Calculated properties

| crystal | symmetry | theory | result |
|---|---|---|---|
| BiB2O4(OH) | P31 | DFT-r2SCAN | average Bi Bader charge 2.07 e; average H Bader charge 0.59 e; average B Bader charge 2.44 e; average O Bader charge -1.51 e |
| ordered Rb$_{0.5}$Na$_{0.5}$TlI$_{2}$ | P2/m, monoclinic | r2SCAN+rVV10 shifted to the HSE06 gap | direct optical absorption onset E$_{onset}$ at 1 μm⁻¹ 3.86 eV; computed absorption onset relative to the band gap 0.40 eV; direct optical absorption onset E$_{onset}$ at 10 μm⁻¹ 4.47 eV; direct-transition absorption coefficient α(589 nm) 0.00 per μm; theoretical maximum power conversion efficiency of a 0.5 μm thick solar cell from direct absorption 0.6 % |
| Ba$_{2}$ZrSeS$_{3}$ | Immm, orthorhombic | r2SCAN+rVV10 | atomic volume 28.9 A^3/atom |
| Tl$_{2}$HgGeCl$_{6}$ | P-1, triclinic | r2SCAN+rVV10 | enthalpy of formation -1.01 eV atom⁻¹ |
| Y$_{3}$Rh$_{4}$Sn | R-3m, rhombohedral | DFT-r2SCAN | Fermi-level density of states g(E$_{F}$) in the presence of SOC 0.74 per eV per atom |
| SrNiF$_{4}$ | I4/mcm, tetragonal | r2SCAN+U | magnetization 0.28 T |
| Na2NbBr6 | R-3 | r2SCAN+rVV10 | magnetization 0.044 T |
| Zr$_{6}$IrSe$_{2}$ | P-62m, hexagonal | DFT-r2SCAN | partial DOS of Zr 4d states at E$_{F}$ per eV and Zr atom 0.63; partial DOS of Ir 5d states at E$_{F}$ per eV and Ir atom 0.28; partial DOS of Se 4p states at E$_{F}$ per eV and Se atom 0.040 |